## H-terminated Ge(110) except at the reaction site, reaction PH3(g) → PH2* + H* (dissociative adsorption) at two bonded surface atoms (bare Ge and bare Ge), 1.36 nm² simulation cell
r2SCAN+rVV10 results
r(P-Ge), bond formed, in the product geometry: 2.34 Å
r(H-Ge), bond formed, in the product geometry: 1.54 Å

## H-terminated Ge(001)-(2×1) except at the reaction site, reaction PH3(g) → PH2* + H* (dissociative adsorption; PH2 goes to the Ge atom and H to the Sn atom) at the two atoms of one dimer (bare Ge and bare Sn), 2.56 nm² simulation cell
r2SCAN+rVV10 results
r(P-Ge), bond formed, in the product geometry: 2.34 Å
r(H-Sn), bond formed, in the product geometry: 1.72 Å

## clean 2×1 surface of pseudomorphic Ge₀.₈₇₅Sn₀.₁₂₅(001) with the Ge in-plane lattice parameter (in-plane strain −1.9%), reaction PH3(g) → PH2* + H* (dissociative adsorption) at the two atoms of one dimer (bare Ge and bare Ge), 2.56 nm² simulation cell
r2SCAN+rVV10 results
remark: one random arrangement of the alloy
r(P-Ge), bond formed, in the product geometry: 2.34 Å
r(H-Ge), bond formed, in the product geometry: 1.54 Å

## Si(001)-(2×1):H, reaction PH3(g) + H* → PH2* + H2(g) (exchange with a surface group; the two bonds swap partners) at a surface Ge atom next to Si, 2.36 nm² simulation cell
r2SCAN+rVV10 results
r(P-Ge), bond formed, in the product geometry: 2.34 Å